At the GGA-PBE level, La2ScAlO6 (space group P-6m2, no. 187) shows a conduction-band effective mass of 1.04 m_0.